Simulation summary

Within DFT (LDA), hexagonal Sc6IrAs2 (P-62m, No. 189) is found to have a density of states within about 0.2 eV of the Fermi energy of 1.292 states/eV per atom.
Within mBEEF, Zr replacing Ti (Zr_{Ti}) (site 1 of 2) in tetragonal titanium trialuminide (I4/mmm, No. 139) (12.5% Zr doping) is found to have a density of states within about 0.4 eV of the Fermi energy of 0.362 states/eV per atom.